DFT results

rVV10 gives a Pd-for-As substitution (PdAs) (6-fold site) in As2Se3 (C2/m) (1/12 substitution) a substitution energy of 0.03 eV.

PET-OMat-S (machine-learned potential) predicts that a Pd-for-Pt substitution (PdPt) in AgPt2 (I4/mmm) (1/18 substitution) has a substitution energy of -0.14 eV.

LDA gives a Sb-for-Te substitution (SbTe) (site 1 of 2) in Zr3SSe3Te2 (P3m1) (1/8 substitution) (remark: doubtful: it includes the strain energy of another functional's geometry) a substitution energy of 1.26 eV.

r²SCAN gives a C-for-O substitution (CO) (6-fold site) in Nb2SrBa3O9 (P-3m1) (1/18 substitution) a substitution energy of 8.19 eV.

SevenNet-0 (machine-learned potential) gives a Fe-for-Al substitution (FeAl) in Al3In2RhY3 (P31m) (1/9 substitution) a substitution energy of 1.24 eV.

revTPSS predicts that Cd substituting for Cr in MgCr2O4 (I41/amd) (1 in 8) (remark: doubtful: it includes the strain energy of another functional's geometry) has a substitution energy of 3.59 eV.

HSE06 predicts that an Ag-for-Ir substitution (AgIr) in Ir3MnLa2 (R-3m) (1/12 substitution) (remark: doubtful: it includes the strain energy of another functional's geometry) has a substitution energy of 1.27 eV.

PBEsol predicts that a S-for-P substitution (SP) (site 2 of 2) in In6NP4As (R3) (1/8 substitution) has a substitution energy of -0.30 eV.

r²SCAN+SOC gives a Cu-for-Ti substitution (CuTi) in A15 IrTi3 (1/24 substitution) a substitution energy of 0.54 eV.

PBEsol predicts that a Ru-for-Co substitution (RuCo) in CoMn3 (Pm-3m) (1/8 substitution) (remark: doubtful) has a substitution energy of 0.52 eV.

r²SCAN+D3(BJ)-ATM predicts that an In-for-Sn substitution (InSn) (next to 2 Si and 2 Sn) in ordered Sn0.25Ge0.1875Si0.5625 (Pm) (1/8 substitution) has a substitution energy of 0.37 eV.

BEEF-vdW predicts that a vanadium-for-Mn substitution in RuMnNbTi (P4mm) (1/8 substitution) (remark: doubtful: it includes the strain energy of another functional's geometry) has a substitution energy of 0.54 eV.

HSE06 predicts that a Cr-for-Mo substitution (CrMo) in MoTi2Si2 (P4/mbm) (1/6 substitution) has a substitution energy of 1.68 eV.

PBEsol gives Ta substituting for Ti (site 2 of 2) in Ti4InC2P (P-6m2) (1 in 16) a substitution energy of 0.22 eV.

GAM gives a Ru-for-Ge substitution (RuGe) in orthorhombic perovskite ZnGeO3 (1/8 substitution) (remark: doubtful: it includes the strain energy of another functional's geometry) a substitution energy of 2.75 eV.

LDA predicts that a Bi-for-Sn substitution (BiSn) (next to 3 S and 3 Se) in Sn2GeS2Se4 (P3m1) (1/8 substitution) (remark: doubtful: it relaxed to a cell whose proportions differ from the given one's by over 8%) has a substitution energy of 1.00 eV.

r²SCAN predicts that a vanadium-for-Ti substitution in ordered Hf0.75Ti0.25As (P3m1) (1/4 substitution) has a substitution energy of 1.03 eV.

r²SCAN+SOC predicts that In substituting for Sb in Y5Sb3 (P63/mcm) (1 in 12) (remark: doubtful: it includes the strain energy of another functional's geometry) has a substitution energy of 1.28 eV.

HSE06 gives a Zn-for-Al substitution (ZnAl) in AlGa2InP4 (I-4) (1/5 substitution) (remark: doubtful: it includes the strain energy of another functional's geometry) a substitution energy of 1.87 eV.

rSCAN predicts that a Hf-for-Ga substitution (HfGa) in α-GaAgO2 (1/7 substitution) (remark: doubtful: it includes the strain energy of another functional's geometry) has a substitution energy of -3.51 eV.

LDA gives a Pb-for-Al substitution (PbAl) in Al2Co (P4/mmm) (1/16 substitution) (remark: doubtful: it includes the strain energy of another functional's geometry) a substitution energy of 1.96 eV.

rev-vdW-DF2 gives a Na-for-Mg substitution (NaMg) in MgCN2 (R-3m) (1/16 substitution) (remark: doubtful: it includes the strain energy of another functional's geometry) a substitution energy of 2.85 eV.

MACE-MPA-0 (machine-learned potential) gives a Zn-for-Cu substitution (ZnCu) in Cu3Na2KP2 (R-3m) (1/12 substitution) a substitution energy of 0.16 eV.

MACE-MPA-0 (machine-learned potential) predicts that a Ge-for-P substitution (GeP) (next to 2 Ga and 2 In) in Ga2In3P2As3 (Cm) (1/6 substitution) has a substitution energy of 0.82 eV.